- Cu2Ag7 [P-31m]: r2SCAN+D4 volume 16 Å³ per atom